r²SCAN+rVV10 predicts that SrThZn4Si4 [P4/mmm] has a shear modulus of 35 GPa and a Young's modulus of 92 GPa. DFT-HSE06 predicts that niobium tetraiodide (NbI4) [Cmc21] has a calculated least direct gap of 0.96 eV.